Calculated properties

Within PBEsol, hexagonal SnSc₄N₂Se in P6̄m2, #187 is found to have a frequency of the lowest Γ-point optical mode (negative values denote imaginary frequencies) of 74.28 1/cm, a 300 K lattice-scattering resistivity in the basal plane of 14.58 μΩ·cm, an electron-phonon coupling strength λ of 0.230 and a conduction-electron mean free path at 300 K of 9.281 nm.
Within v2-sregTM, cubic ZnRuBa₂O₆ in Fm3̄m, #225 (under uniaxial strain of -1% in the [111] direction) (remark: not the ground state) is found to have an average DOS within approximately ±0.2 eV of the Fermi level of 0.500 states/eV per atom, a degree of spin polarisation around EF of 99.68 % and a highest spin moment of any atom of 1.284 μ_B.
Within HSE06, orthorhombic GaIn₃P₂As₂ in Amm2, #38 (strained +3.38% in shear between [100] and [010]) is found to have a frequency of the lowest Γ-point optical mode (negative values denote imaginary frequencies) of 48.87 1/cm.
Within PBEsol, CsRb2At3 in P-3m1 (+0.5% biaxial strain in the (0001) plane) (remark: without LO-TO splitting) is found to have a highest Γ-point phonon frequency of 80 1/cm.
tetragonal RuIrTiGe in I4̄m2, #119 was studied in AM05, where its average DOS within approximately ±0.2 eV of the Fermi level equals 0.316 states/eV per atom and its average band velocity magnitude at EF equals 5.735 10⁵ m/s.
Sc2PbSb in R-3m was studied in PBEsol, where its calculated band gap Eg equals 0.00 eV.
Sr2HfZrO6 in Pm was studied in LDA (remark: doubtful), where its direction-averaged hole mass mh (harmonic mean) equals 3.154 m0.
Within HSE06, tetragonal PdPt₆Ti in P4/mmm, #123 (+2% (001) biaxial strain, out-of-plane dimension fixed) (remark: without LO-TO splitting) is found to have a highest Γ-point phonon frequency of 180 1/cm.